Simulation summary

Calculations on ZnGeO3 ilmenite with GGA-PBE yield a volume of 10 Å3/atom.
With GGA-PBEsol, we obtain for tetragonal BaNi2As2(100) [I4/mmm] (4.1-Å-thick slab) a vacuum work function of 4.5 eV.
Calculations on B12AsP [R3m] with GGA-PBEsol yield a shear sound speed (polycrystalline) of 7.587 km s⁻¹ and an elastic Debye temperature θ_D of 1196 K.
Calculations on theta-Al2Cu(100) (9.1-Å-thick slab) with GGA-PBE (remark: doubtful) yield a DOS near E_F (about ±0.2 eV) of 0.396 states/eV per atom.
With PBEsol+D3(BJ), we obtain for the (110) surface of zinc-blende GaAs [F-43m] (6.0 Å film) an electron affinity (EA) of 4.8 eV. Experiment gives it an electron affinity of 4.07 eV (single crystal, (110) face, photoelectric threshold minus gap).
With GGA-PBE, we obtain for a substitutional P impurity at the O site in BaTi2As2O [P4/mmm] (1 in every 4 substituted) a lattice parameter a of 4.211 Å, a cell parameter along the c axis of 7.148 Å, a mean distance between the dopant and its 4 nearest neighbours of 2.288 Å and a relative change in volume per atom of 3.976 %.
With SevenNet-0 (machine-learned potential), we obtain for a neutral O-site vacancy (next to 2 Al and 1 Ge) in Al4GeO8 [C2/m] (26-site supercell, all Δμ = 0 relative to the elemental phases) a defect formation enthalpy ΔH_f of 5.4 eV.
With GGA-PBEsol, we obtain for the (11-20) surface of KScO2 [R-3m] (9.6 Å film) an IP of 3.8 eV.